When the gas-phase silyl-transfer TS leading from the reactants HfI4 and SiH2Cl2 to the products Hf(SiHCl2)I3 and HI (singlet path) is calculated with ωB97X-D3(BJ), the bond-forming H···I distance is 1.67 Å and the Mayer bond index for the forming H-I bond is 0.77. We ran ωB97X-D3(BJ) on the addition reaction MoOCl3 + HI → Mo(OH)Cl3I in the gas phase and found that its H···I distance for the cleaved bond in the product is 4.20 Å, its Mayer bond index for the cleaved H-I bond in the product is 0.00, its newly formed Mo–I bond distance in the product is 2.55 Å, its Mayer bond order of the product's new molybdenum–iodine bond is 1.27, its newly formed H–O bond distance in the product is 0.97 Å and its Mayer bond order of the product's new hydrogen–oxygen bond is 0.92.